Simulation summary

A lanthanum substitutional on magnesium in tetragonal ordered Mg$_{0.5}$Zn$_{0.5}$Se in P$\bar{4}$m2, #115 (atomically ordered alloy, each species in equilibrium with its pure elemental phase) was studied in rev-vdW-DF2 with HSE06 band edges (remark: not checked against measurements), where its formation energy with the Fermi level at midgap equals -0.41 eV and its most stable charge state with the Fermi level at midgap equals 1 e. Within r²SCAN+rVV10 with HSE06 band edges, a calcium substitutional on aluminum in tetragonal ordered AlSb$_{0.5}$As$_{0.5}$ in P$\bar{4}$m2, #115 (atomically ordered alloy, each species in equilibrium with its pure elemental phase) (remark: not checked against measurements) is found to have a formation energy with the Fermi level at midgap of 0.12 eV and a most stable charge state with the Fermi level at midgap of -1 e. Within r²SCAN+rVV10 with HSE06 band edges, a scandium substitutional on cadmium in cubic ordered Mg$_{0.75}$Cd$_{0.25}$Te in P$\bar{4}$3m, #215 (atomically ordered alloy, each species in equilibrium with its pure elemental phase) (remark: not checked against measurements) is found to have a formation energy with the Fermi level at midgap of -1.30 eV and a most stable charge state with the Fermi level at midgap of 1 e. A barium substitutional on bismuth in orthorhombic SrBi$_2$Ta$_2$O$_9$ in Cmc2$_1$, #36 (Δμ$_i$ = 0 for all elements, relative to the elemental phases) was studied in HSE06 hybrid DFT (remark: not checked against measurements), where its formation energy with the Fermi level at midgap equals -3.52 eV, its most stable charge state with the Fermi level at midgap equals -1 e, its E$_{form}$ at the VBM (q = +3) equals -5.77 eV, its E$_{form}$ at the VBM (q = +2) equals -4.86 eV and its E$_{form}$ at the VBM (q = -1) equals -1.65 eV.